First-principles data

Q: What does ωB97M-V//r2SCAN+rVV10 give for HfCl4 adsorbed on a full inhibitor layer of p-toluidine (bound by toluidine + OH* → C7H8N* + H2O; 4.2 per nm²), less one molecule per cell, on a-HfO$_{2}$ (6.7 OH/nm²) (1.19 nm² cell) (remark: not checked against measurements; includes a rearrangement of the surface; it binds more strongly between the inhibitors; one patch of a glass that a learned potential made)?
A: The molecular adsorption energy (negative if bound) is -1.22 eV.